Within DFT-PBE, hcp elemental ruthenium in #194 is found to have a DOS within ~0.2 eV of EF of 0.800 states/eV per atom and a Fermi-surface average of vF of 6.586 10⁵ m/s. Within PBE+D3(BJ), HgCd3Zn3Se7 in R3m is found to have a formation energy of -0.51 eV per atom. ordered Cd₀.₅Zn₀.₅Se in #156 (at 6 GPa) was studied in PW91, where its lowest zone-centre optic mode frequency (negative when imaginary) equals 18.84 cm-1. C1 Hf1 N1 Ti1 in #156 was studied in PET-OMAD-S (machine-learned potential), where its volume per atom equals 10.8 Å3/atom.